Bi2CdFeO6 in R3 was studied in r2SCAN, where its magnetic moment equals 0.00 μB per atom.